1. intermetallic PtAl2 [Fm-3m], sulfur diffusing interstitially, stable configuration: substitutional S on the Pt sublattice plus the ejected Pt atom: r2SCAN+rVV10 + harmonic transition-state theory on rescaled r2SCAN geometries and vibrations (remark: not checked against measurements; the lowest interstitial has a host atom off its site, which may take a high barrier to reach; in the undisturbed crystal it would dissolve less, bind to vacancies much more strongly and perhaps move faster) log10 diffusivity (m²/s, T = 100 °C) -39.1, log10 diffusivity (m²/s, T = 400 °C) -24.8, log10 diffusivity (m²/s, T = 800 °C) -18.2, diffusion Ea (local Arrhenius slope, 400 °C) 2.36 eV, log10 of the diffusion pre-exponential factor D0 (m²/s) at 400 °C -7.1
2. molybdenum phosphide (MoP) [P-6m2], boron diffusing interstitially, fastest direction: [001]: r2SCAN+rVV10 + harmonic transition-state theory on rescaled r2SCAN geometries and vibrations (remark: not checked against measurements; most of the impurity would be trapped at vacancies, so a measured diffusivity would be lower) log10 diffusivity (m²/s, T = 100 °C) -17.6, log10 diffusivity (m²/s, T = 400 °C) -12.6, log10 diffusivity (m²/s, T = 800 °C) -10.2, diffusion Ea (local Arrhenius slope, 400 °C) 0.84 eV, log10 of the diffusion pre-exponential factor D0 (m²/s) at 400 °C -6.3
3. Zr [P63/mmc], fluorine diffusing interstitially, highest-D direction, nearly independent of orientation: RPBE + harmonic transition-state theory on rescaled r2SCAN geometries and vibrations (remark: not checked against measurements) log10 diffusivity (m²/s, T = 100 °C) -20.7, log10 diffusivity (m²/s, T = 400 °C) -14.3, log10 diffusivity (m²/s, T = 800 °C) -11.3, diffusion Ea (local Arrhenius slope, 400 °C) 1.07 eV, log10 of the diffusion pre-exponential factor D0 (m²/s) at 400 °C -6.3
4. Os [P63/mmc], nitrogen diffusing interstitially, along the slowest direction, in the (001) plane: RPBE + harmonic transition-state theory on rescaled r2SCAN geometries and vibrations (remark: the same calculation in r2SCAN missed its lab check on diffusivities; reaching this path from the most stable site may cost more) log10 diffusivity (m²/s, T = 100 °C) -27.3, log10 diffusivity (m²/s, T = 400 °C) -17.9, log10 diffusivity (m²/s, T = 800 °C) -13.5, diffusion Ea (local Arrhenius slope, 400 °C) 1.57 eV, log10 of the diffusion pre-exponential factor D0 (m²/s) at 400 °C -6.1
5. W2C [P-31m], Cl migration by the interstitial mechanism, in the slowest direction, along [001]: r2SCAN + harmonic transition-state theory (remark: not checked against measurements; the barrier for three-dimensional diffusion is at rougher settings; most of the impurity would be trapped at vacancies, so a measured diffusivity would be lower; reaching this path from the most stable site may cost more) log10 diffusivity (m²/s, T = 100 °C) -35.0, log10 diffusivity (m²/s, T = 400 °C) -21.8, log10 diffusivity (m²/s, T = 800 °C) -15.7, diffusion Ea (local Arrhenius slope, 400 °C) 2.19 eV, log10 of the diffusion pre-exponential factor D0 (m²/s) at 400 °C -5.4
6. molybdenum silicide (MoSi2) [I4/mmm], fluorine diffusing interstitially, transport along [001], the axis of lowest mobility: r2SCAN+rVV10 + harmonic transition-state theory on rescaled r2SCAN geometries and vibrations (remark: not checked against measurements; most of the impurity would be trapped at vacancies, so a measured diffusivity would be lower) log10 diffusivity (m²/s, T = 100 °C) -16.6, log10 diffusivity (m²/s, T = 400 °C) -12.0, log10 diffusivity (m²/s, T = 800 °C) -9.9, diffusion Ea (local Arrhenius slope, 400 °C) 0.75 eV, log10 of the diffusion pre-exponential factor D0 (m²/s) at 400 °C -6.4
7. rhodium silicide (RhSi) [Pnma], phosphorus diffusing interstitially, parallel to [010], the direction of highest diffusivity, at equilibrium P replaces one Si and pushes it off its site: PBEsol + harmonic transition-state theory on rescaled r2SCAN geometries and vibrations (remark: not checked against measurements; the lowest interstitial has a host atom off its site, which may take a high barrier to reach; in the undisturbed crystal it would dissolve less, bind to vacancies more strongly and perhaps move faster; one saddle of the network is mostly a move of host atoms, with an assumed prefactor; one hop wasn't confirmed by a DFT saddle, so a barrier may be higher; most of the impurity would be trapped at vacancies, so a measured diffusivity would be lower; reaching this path from the most stable site may cost more) log10 diffusivity (m²/s, T = 100 °C) -18.5, log10 diffusivity (m²/s, T = 400 °C) -13.6, log10 diffusivity (m²/s, T = 800 °C) -11.3, diffusion Ea (local Arrhenius slope, 400 °C) 0.80 eV, log10 of the diffusion pre-exponential factor D0 (m²/s) at 400 °C -7.6
8. an extra N atom in amorphous W36Si14N50, mean over cells, no tunneling: r2SCAN + harmonic transition-state theory (remark: not checked against measurements; an unconverged hop may be higher; one hop may have a higher saddle; leaves out a cell with no converged saddle; exchange with the host's own atoms wasn't searched, and may be easier; for H in metallic glasses such barriers are mostly above the measured ones; a learned potential made the glass; may be off by several orders of magnitude) base-10 logarithm of the diffusivity in m²/s at 25 °C -68.2, base-10 logarithm of the diffusivity in m²/s at 100 °C -55.8, base-10 logarithm of the diffusivity in m²/s at 400 °C -33.9